{"formula": "cubic Mn3Ga", "sg": "No. 225", "case": "+3% biaxial strain parallel to (111), zero out-of-plane strain", "xc": "DFT (PBEsol)", "calculated bandgap energy [eV]": 0.0, "experiment": "unstrained Mn3Ga (tetragonal DO22, I4/mmm): band gap = 0 eV (a metal, no gap)"}
{"formula": "Pb2Zn3SeTe4", "sg": "No. 107", "xc": "SG4", "remark": "doubtful: it includes the strain energy of another functional's geometry", "enthalpy of formation [eV/atom]": -0.1}